DFT results

When the (11-20) surface of trigonal Al2PSb (P3m1) (12.3 Å thick film) is calculated with LAK, the theoretical direct band gap is 1.346 eV.

We ran PBE+D3(BJ) on the (110) surface of aluminum antimonide (AlSb) (4.4 Å thick film) and found that its theoretical direct band gap is 1.661 eV. Experimentally, bulk AlSb (zincblende, F-43m) has a smallest direct gap of 2.3 eV (295 K, critical point E0, electroreflectance).